Crystal	Space group	Theory	Result
CuAg3Au4	I4/mmm	r2SCAN	interband ε2 (0.5 eV) 23; interband ε2 (0.75 eV) 11; interband ε2 (1 eV) 10; interband ε2 (1.25 eV) 6.6; interband ε2 (1.5 eV) 2.9; interband ε2 (2 eV) 2.2
SnTaS2	P63/mmc	r2SCAN	wavelength (dip in reflectance) 480 nm; reflectance (dip in reflectance) 32 %
BaPb3Te4	Cmmm	r2SCAN shifted to the HSE06 gap + spin-orbit coupling	calculated onset above band gap 0.19 eV; onset of direct absorption at 10 per μm 1.28 eV; direct absorption at 589 nm 65 per μm; efficiency of an ideal solar cell 0.5 μm thick by direct absorption 12.7 %
Y₄IrAl₁₂	Im3̄m	r2SCAN	states at Fermi level with spin-orbit coupling 0.26 per eV per atom; cohesive energy with spin-orbit coupling 4.46 eV/atom
Rh₃PdZn₄	I4/mmm	r2SCAN	volume 13.4 Å³/atom
YTi₄N₆	Cmcm	r2SCAN	mean interband ε2 from 800 to 2500 nm 8.6
Ta5RuPt4	P4/mmm	r2SCAN	absorption of a small sphere in water (400 to 700 nm) 13 μm²/μm³; absorption of a small sphere in water (700 to 1350 nm) 4.6 μm²/μm³
Na₃BiPu₂Te₆	C2/m	r2SCAN+rVV10 shifted to the HSE06 gap	refractive index at 589 nm (nearly perpendicular to the ab plane) 2.79; refractive index at 589 nm (at 32° from a) 3.06; refractive index at 589 nm (at 32° from b) 3.13